Calculated properties

Ru6YLaB4 (P6/mmm) / DFT-PBE / calculated bandgap 0.00 eV
Sn2CuAu (P-3m1), (11-20) slab, 6.3 Å film / DFT-PBE / calculated bandgap 0.00 eV
rock-salt NaCl, (001) slab, 8.4 Å film / PBE0@PBE / calculated bandgap 7.12 eV [experiment: bulk NaCl (Fm-3m): band gap 9.0 eV (approximate value)]
AlB3N4, ultrathin sheet / RPBE / calculated bandgap 4.57 eV